DFT results

r2SCAN on r2SCAN+rVV10 geometries predicts that a surface O atom (bonded to 4 Al; 2.6 Å below the adsorbate-free surface's top heavy atom; one of 2 alike) beside reacted GaMe3 (split into C2H6Ga (on O) and CH3 (on Al)) on bare amorphous Al2O3 substrate (coverage 0.90 per nm²) (remark: one small patch, and a learned potential made the glass; other products may be lower) has a net Bader charge of the oxygen atom in the ground state of -1.69 e, a net Bader charge of the core-ionized oxygen atom, core-hole charge included of -0.98 e and a spread of initial-state O 1s binding-energy shifts over like sites (maximum minus minimum) of 0.19 eV.